DFT results

| formula | symmetry | system | method | remark | result |
|---|---|---|---|---|---|
| an O vacancy with added NH near the interface of Al2SiO5 on GaN(0001) | - | 0.8 Å into the amorphous Al2SiO5 from interface 1, the Ga face, (0001), of GaN against Al2SiO5 | TASK | one site in one model; shallow levels aren't counted | stable charge with the Fermi level at the VBM of GaN 2 e; stable charge with the Fermi level at the CBM of GaN 0.00 e |
| hydroxylated monoclinic HfO₂(1̄11) with 2.3 terminal and 2.3 bridging OH/nm² | - | reaction O-H* + O-Zr(NMe2)3* → (O)2Zr(NMe2)2* + HNMe2 (later ligand exchange; following O-H* + Zr(NMe2)4 → O-Zr(NMe2)3* + HNMe2; the grafted Zr is bonded to two O of the surface), A = 1.31 nm² per surface cell | HSE06-D3(BJ)//r2SCAN+rVV10 | r2SCAN+rVV10 missed its lab check on barriers; other bonds change too; the path ends above the lowest product, and the step's own rise may be far lower | overall barrier (largest rise from any state to a later one, desorption included) 1.96 eV |
| CCHCO(ads) → CHC(ads) + CO(ads) on Pt(111) | - | - | rev-vdW-DF2 | - | C-C distance in the transition state (breaking bond) 2.21 Å; magnitude of the transition state's imaginary frequency (rigid slab) 485 cm-1; net Bader charge on the adsorbate in the transition state -0.27 e; zero-point correction to the forward barrier -0.10 eV |
| amorphous In-Ga-Zn-O (In:Ga:Zn = 10:1:1) | - | O atom (bonded to 3 In and 1 Ga; 3.84 Å from the defect) at an O vacancy (charge 0; the missing O was bonded to 2 Ga and 1 Zn; nearest metals Ga at 1.5 Å, Ga at 1.7 Å, Zn at 2.1 Å, Ga at 3.2 Å and In at 3.5 Å) | r²SCAN | not checked against measurements; a learned potential made the glass; it may ionize in a larger cell; with the core hole its sign may differ | initial-state O 1s binding-energy shift (relative to its element's mean in the defect-free film) 0.09 eV; initial-state O 1s binding-energy shift (relative to the same atom without the defect) -0.04 eV |
| O vacancy near the amorphous SiO₂/β-Ga₂O₃(2̄01) interface | - | 5.1 Å into the amorphous SiO2 from interface 1, total charge 0, reaction: Si-Si + H2O → Si-OH + H-Si | r2SCAN + transition-state theory with a kT/h prefactor | one path at one site in one model; an end point may not be fully relaxed; the path dips below its end; not checked against measurements | log10 of the zero-point-corrected reverse rate per second (at 125 °C) -19.4; log10 of the zero-point-corrected reverse rate per second (at 400 °C) -6.0 |
| the reaction NH3* → NH2* + H* on Ru(10-15) precovered with 1.2 dmbd per nm² | - | 1.69 nm² cell, dmbd: 2,3-dimethylbutadiene | harmonic transition-state theory on RPBE//rev-vdW-DF2 | - | log10 of the forward rate constant in s⁻¹ (200 °C) 4.6; log10 of the forward rate constant in s⁻¹ (300 °C) 5.9; log10 of the forward rate constant in s⁻¹ (400 °C) 6.8; log10 of the backward rate constant in s⁻¹ (300 °C, per site at unit coverages) -0.1 |
| cation-anion co-doped m-Hf₀.₅Zr₀.₅O₂ (P21/c), Al on 6.25% of cation sites, Cl on 3.12% of anion sites | - | σ = 0, single SQS configuration, Hf₁₅Zr₁₅Al₂O₆₂Cl₂ | LDA | - | mean static permittivity (at fixed strain) 18.4; lowest principal static permittivity (at fixed strain) 15.4; middle principal static permittivity (at fixed strain) 19.2; highest principal static permittivity (at fixed strain) 20.5 |
| HF-mediated Y–O bond scission in the Y₂O₃ model cluster Y(OH)₂(H₂O)-OY(OH)₂(H₂O) in water | - | 1 M etchant, 3 more waters treated explicitly, bond from the metal to the incoming group forms first | ωB97M-V/C-PCM//B3LYP-D4 | this method missed its lab check; includes the metal's uptake of water; the metal may hold too few waters; forms with a further bridge, which can be much lower, were left out | Gibbs energy of the product complex relative to the separated reactants (25 °C) -137.9 kJ/mol |
| bare Cu(100) | - | C atom (in C5MoO5; bonded to O and Mo) of reacted Mo(CO)6 (split into C5MoO5 (on Cu) and CO (on Cu)), coverage 0.99 per nm² | RPBE ΔSCF on r2SCAN+rVV10 geometries | not checked against measurements; other products may be lower; a charge-transfer final state, so the main line may lie higher | core-level C 1s binding-energy shift (relative to C bonded to O and Mo in gaseous hexacarbonylmolybdenum, after adding the adsorbate-free surface's work function) -2.69 eV |
| NbOI₂-type TaOCl₂ monolayer | - | relaxed from a polar start | HSE06 on r2SCAN+rVV10 geometries | not checked against measurements; it has no polar well | valence band maximum relative to the vacuum above (at S) -6.391 eV; conduction band minimum relative to the vacuum above (at Y) -4.514 eV |
| rock-salt lead(II) selenide | #225 | Sn replacing Se (Sn_Se) | HSE06 | a further charge may be stable; this method missed its lab check | highest stable charge 4 e |
| a shorted capacitor of wurtzite AlN (0001) between Ti-ended TiN(111) electrodes | - | 8 cation planes thick, rock-salt TiN strained to fit the film, abrupt single-domain model, with 2/3 N added for each outermost cation at its top interface, polarized away from the top interface | RPBE on r2SCAN+rVV10 geometries | not checked against measurements; an electrode reconstructed; includes any change in the interface's reconstruction | energy change from the stoichiometric interface (relative to N2 at 0 K, uncorrected) 0.01 eV per N added |
| Ta | Im-3m | Sb migration by the vacancy mechanism, on Ta's site, paired with a vacancy of Ta | optB86b-vdW on r2SCAN geometries | not checked against measurements | migration barrier (in all three dimensions) 1.07 eV; top of the highest hop in which the guest moves (above the lowest guest-vacancy pair) 0.51 eV; solute-vacancy binding energy (positive if they attract) 0.56 eV |
| perovskite-phase CaTiO₃ with Nd occupying 6 of the Ca sites and Al occupying 6 of the Ti sites in 8 formula units | - | one quasi-random supercell, σ = 0, SG Pm, pseudocubic setting a ≤ b ≤ c, one domain, 0 K, clamped (constant strain) | PBEsol | not checked against measurements; r2SCAN+rVV10 overestimates undoped CaTiO3's permittivity | permittivity between fields of ±1 MV/cm (along a) 32.0; polarization induced by 1 MV/cm (along a) 2.75 μC/cm²; energy density stored at 1 MV/cm (along a) 1.37 J/cm³ |
| tetragonal Ti₂CN | #141 | O bound to the N vacancy, O coordinated by 6 Ti, vacancy formation energy included, O from H₂O releasing H₂, removed N referenced to elemental N | RPBE on rescaled r2SCAN geometries | not checked against measurements | solution energy (without zero-point energy) 0.40 eV; solution energy (with zero-point energy from r2SCAN) 0.18 eV |
| vacuum-separated Hf₀.₅Zr₀.₅O₂ (001) slab containing 6 cation planes and constructed from the non-centrosymmetric orthorhombic structure (space group Pca2_1) | - | polar axis c, Hf and Zr in alternate planes, 1×2 cell, with 2 × (OH⁻ added on the positive face and H⁺ added on the negative face), doped with 1 Ce for Hf per 53 Å² cell, dopants in the outermost cation layer at the polarization's positive face | LDA on r2SCAN+rVV10 geometries | not checked against measurements | solution energy (taking up fluorite CeO2 and giving off monoclinic HfO2) -0.205 eV per Ce |